compound & symmetry & theory & calculated bandgap energy [eV] \\
\hline
TlV(SO$_4$)$_2$ & P$\bar{3}$ & hybrid DFT (HSE06) & 3.28 \\
CaMg$_2$Zn$_2$Sn$_2$ & R$\bar{3}$m & DFT (r2SCAN) & 0.00 \\
KCu(SO$_4$)$_2$ & C2/m & hybrid DFT (HSE06) & 1.76 \\
Mn$_3$PtS$_8$ & R$\bar{3}$m & hybrid DFT (HSE06) & 1.01 \\
Tl$_2$CdBr$_8$ & C2/m & hybrid DFT (HSE06) & 2.28 \\
Ni8Pt2Ge & C2/m & DFT (r2SCAN) & 0.00 \\
LiNp$_5$S$_8$ & P1 & hybrid DFT (HSE06) & 1.70 \\
Na$_2$CePuBr$_8$ & P2/m & hybrid DFT (HSE06) & 3.47 \\